{"formula": "Cu3Au-type PaIr3", "xc": "r²SCAN", "mass per unit volume [g/cc]": 20.00, "ΔE vs. competing phases [meV/atom]": -222, "cohesive energy Ec [eV/atom]": 7.83, "density of states at the Fermi energy [per eV per atom]": 0.42}
{"formula": "Cs2NaMn3F12", "sg": "C2/m", "xc": "GGA-PBE", "mass per unit volume [g/cc]": 3.44, "ΔE vs. competing phases [meV/atom]": 56, "cohesive energy Ec [eV/atom]": 4.14}
{"formula": "Pd4CuHg2Sn", "sg": "Cmmm", "xc": "r²SCAN", "mass per unit volume [g/cc]": 12.64, "ΔE vs. competing phases [meV/atom]": 58, "cohesive energy Ec [eV/atom]": 3.32, "density of states at the Fermi energy [per eV per atom]": 0.36}
{"formula": "SnTaS2", "sg": "P6_3/mmc", "xc": "GGA-PBE", "mass per unit volume [g/cc]": 7.07, "ΔE vs. competing phases [meV/atom]": -2, "cohesive energy Ec [eV/atom]": 5.22, "density of states at the Fermi energy [per eV per atom]": 0.27, "expt.": "density = 7.31 g/cm³ (density from cell, neutron powder diffraction)"}
{"formula": "Nb2Co2GeSi", "sg": "R3m", "xc": "r²SCAN", "mass per unit volume [g/cc]": 7.51, "ΔE vs. competing phases [meV/atom]": 33, "cohesive energy Ec [eV/atom]": 5.71}
{"formula": "SrCaSc2O5", "sg": "C2/m", "xc": "GGA-PBE", "mass per unit volume [g/cc]": 4.17, "ΔE vs. competing phases [meV/atom]": 37, "cohesive energy Ec [eV/atom]": 6.25}
{"formula": "BiNbSiO6", "sg": "P312", "xc": "r²SCAN", "mass per unit volume [g/cc]": 6.49, "ΔE vs. competing phases [meV/atom]": 123, "cohesive energy Ec [eV/atom]": 5.80}
{"formula": "KNbS2", "sg": "P6_3/mmc", "xc": "r²SCAN", "mass per unit volume [g/cc]": 4.03, "ΔE vs. competing phases [meV/atom]": -3}